DFT results

compound  space group  system  functional  remark  result
CsF2  I4/mmm  -  DD-r2SCANH  -  theoretical widest gap near the Fermi level 4.445 eV; theoretical gap between filled and empty levels 4.445 eV
Ni6SnTeSe  I4mm  (100) surface, 5.6 Å film  r²SCAN  doubtful: the cells may differ in a second way, such as a distortion that only some of them made, so their differences needn't come from the stated change  work function 4.61 eV
La2Cu2GeSn  P-6m2  -  PET-MAD-S 1.6 (machine-learned potential)  -  lowest optical phonon at the zone centre (negative if imaginary) 54.45 cm⁻¹
Y9Al3N2  P-3m1  neutral vacancy on the yttrium sublattice (13-fold site), 28 atoms per supercell  r²SCAN  -  density of states within about 0.4 eV of the Fermi level 0.611 states/eV per atom
ZrPtGa  P-62m  -  PBEsol  -  volume 17.2 Å³ per atom
Y3RuO7  C2221  Rh substituting for Ru, 1 in 4  PBEsol  not the ground state; doubtful  largest spin moment on one atom 1.575 μB
YCoAl5  P4/mmm  cobalt-site iron, 25% Fe doping  LDA  -  density of states within about 0.4 eV of the Fermi level 0.329 states/eV per atom
Na2AcYSe4  P2/m  neutral vacancy on the selenium sublattice (next to 2 Ac, 3 Na and 1 Y), 32 atoms per supercell  r²SCAN  -  mean outward shift of the defect site's first shell of neighbours -0.001 Å; largest shift of a host atom 0.116 Å
CsAgPbF6  P312  neutral lithium at an interstitial site, 27 atoms per supercell  r²SCAN  doubtful: two programs disagree under PBEsol  net spin moment of the cell 1 μB
Fr3Cu2AgSb2  C2/m  -  PBEsol  -  hole mass (harmonic mean over directions) 0.646 m_e; shear modulus (Hill average) 5.95 GPa; Young's modulus (Hill average) 16.11 GPa; highest zone-centre vibration of the computed cell 243.5 cm⁻¹; Poisson's ratio (Hill average) 0.354; longitudinal speed of sound in a polycrystal 1.975 km/s
tantalum diboride (TaB2)  I4_1/amd  (110) face, 11.2 Å thick film  HISS  doubtful: it includes the strain energy of another functional's geometry  surface energy 1.89 J/m²
(110)-oriented Ra2YMoO6 surface  Fm-3m  8.9 Å thick film  PBEsol  -  density of states within about 0.2 eV of the Fermi level 0.481 states/eV per atom
BaSrTiSnO6  F-43m  -  r²SCAN  doubtful  electron effective mass 3.24 electron masses
(11-20)-oriented KBaSb surface  P6_3/mmc  11.9 Å thick film  HSE06  -  ionization energy 2.81 eV
Zn2In3AlO8  R-3m  -  HSE06  -  theoretical widest gap near the Fermi level 3.342 eV; theoretical gap between filled and empty levels 3.342 eV
BaPdTe  P6_3/mmc  neutral vacancy on the palladium sublattice, 24-atom supercell, referenced to the pure elements  r²SCAN  -  formation energy 0.06 eV
(010)-oriented BeHg5Te6 surface  Cm  13.5 Å thick film  r²SCAN  -  mean distance to the nearest neighbour 2.662 Å; distance between the film's outermost nuclei 12.21 Å; shortest distance between two atoms 2.430 Å
(110)-oriented Fe4PdNi5 surface  Pmmm  8.2 Å thick film  HSE06  -  work function 4.60 eV
Pd4PtAg3  Pm  -  EAM (force field)  -  transverse speed of sound in a polycrystal 1.864 km/s; elastic Debye temperature 251.6 K
Ba2Y2AgAuTe6  Amm2  -  r²SCAN  -  onset of strong absorption (10 per μm) 2.526 eV; reflectance at 589 nm 30.58 %; refractive index at 589 nm 3.457; extinction coefficient at 589 nm 0.234; refractive index at 193 nm 1.622; extinction coefficient at 193 nm 1.829
Sr2BeP2  Cmc21  (100) surface, 5.9 Å film  r²SCAN  -  ionization energy 3.87 eV
Ca4IrO6  R-3c  iridium-site silver, site fraction 1/4  rMS-RPBEl  doubtful: it includes the strain energy of another functional's geometry  substitution energy 2.44 eV
Mg3HfAu4  P4/mmm  -  optB88-vdW  -  density of states within about 0.4 eV of the Fermi level 0.467 states/eV per atom
In5PAs4  I4/mmm  (100) surface, 6.0 Å film  r2SCAN+SOC  -  work function 4.70 eV